Q: What does DFT-r2SCAN give for Ca2Zn3Ga4Sn (P-4m2)?
A: The states at the Fermi level per eV per atom of its element (Ca 3d) is 0.20, the states at the Fermi level per eV per atom of its element (Zn 3d) is 0.008, the states at the Fermi level per eV per atom of its element (Ga 4s) is 0.037, the states at the Fermi level per eV per atom of its element (Ga 4p) is 0.23, the states at the Fermi level per eV per atom of its element (Sn 5s) is 0.034 and the states at the Fermi level per eV per atom of its element (Sn 5p) is 0.10.

Q: What does DFT-r2SCAN give for Cu3Au (Pmmn)?
A: The states at the Fermi level per eV per atom of its element (Cu 3d) is 0.096 and the states at the Fermi level per eV per atom of its element (Au 5d) is 0.079.

Q: What does DFT-r2SCAN give for La3InGa3 (C2/m)?
A: The states at the Fermi level per eV per atom of its element (La 5d) is 0.79, the states at the Fermi level per eV per atom of its element (La 4f) is 0.065, the states at the Fermi level per eV per atom of its element (In 5s) is 0.018, the states at the Fermi level per eV per atom of its element (In 5p) is 0.17, the states at the Fermi level per eV per atom of its element (Ga 4s) is 0.017 and the states at the Fermi level per eV per atom of its element (Ga 4p) is 0.27.

Task: estimate the r2SCAN+rVV10 result for GeNbTe4 (Cmc21).
Answer: states at the Fermi level per eV per atom of its element (Ge 4s) 0.067, states at the Fermi level per eV per atom of its element (Ge 4p) 0.18, states at the Fermi level per eV per atom of its element (Nb 4d) 0.80, states at the Fermi level per eV per atom of its element (Te 5s) 0.022 and states at the Fermi level per eV per atom of its element (Te 5p) 0.46

Q: What does DFT-r2SCAN give for TiRh5As (P4/mmm)?
A: The states at the Fermi level per eV per atom of its element (Ti 3d) is 0.33, the states at the Fermi level per eV per atom of its element (Rh 4d) is 0.60, the states at the Fermi level per eV per atom of its element (As 4s) is 0.053 and the states at the Fermi level per eV per atom of its element (As 4p) is 0.16.

Task: estimate the DFT-r2SCAN result for quaternary Heusler VFeCoAl (F-43m).
Answer: states at the Fermi level per eV per atom of its element (V 3d) 0.45, states at the Fermi level per eV per atom of its element (Fe 3d) 0.34, states at the Fermi level per eV per atom of its element (Co 3d) 0.37 and states at the Fermi level per eV per atom of its element (Al 3p) 0.13

Q: What does DFT-r2SCAN give for Ca3CuAu6Ge4 (Imm2)?
A: The states at the Fermi level per eV per atom of its element (Ca 3d) is 0.27, the states at the Fermi level per eV per atom of its element (Cu 3d) is 0.13, the states at the Fermi level per eV per atom of its element (Au 5d) is 0.10, the states at the Fermi level per eV per atom of its element (Ge 4s) is 0.056 and the states at the Fermi level per eV per atom of its element (Ge 4p) is 0.43.

Q: What does DFT-r2SCAN give for LaTiN2 (P4/nmm)?
A: The states at the Fermi level per eV per atom of its element (La 5d) is 0.58, the states at the Fermi level per eV per atom of its element (La 4f) is 0.095, the states at the Fermi level per eV per atom of its element (Ti 3d) is 0.49 and the states at the Fermi level per eV per atom of its element (N 2p) is 0.057.

Task: estimate the DFT-r2SCAN result for SrSc2Ga4 (Immm).
Answer: states at the Fermi level per eV per atom of its element (Sr 4d) 0.37, states at the Fermi level per eV per atom of its element (Sc 3d) 0.92, states at the Fermi level per eV per atom of its element (Ga 4s) 0.011 and states at the Fermi level per eV per atom of its element (Ga 4p) 0.35

Task: estimate the DFT-r2SCAN result for Sr3ScIn12 (P4/mmm).
Answer: states at the Fermi level per eV per atom of its element (Sr 4d) 0.40, states at the Fermi level per eV per atom of its element (Sc 3d) 0.79, states at the Fermi level per eV per atom of its element (In 5s) 0.088 and states at the Fermi level per eV per atom of its element (In 5p) 0.30

Q: What does DFT-r2SCAN give for Ba4ONF2 (P2/m)?
A: The states at the Fermi level per eV per atom of its element (Ba 5d) is 0.46, the states at the Fermi level per eV per atom of its element (O 2p) is 0.012, the states at the Fermi level per eV per atom of its element (N 2p) is 0.021 and the states at the Fermi level per eV per atom of its element (F 2p) is 0.012.

Task: estimate the DFT-r2SCAN result for CaPd4P2 (Cmmm).
Answer: states at the Fermi level per eV per atom of its element (Ca 3d) 0.23, states at the Fermi level per eV per atom of its element (Pd 4d) 0.30 and states at the Fermi level per eV per atom of its element (P 3p) 0.34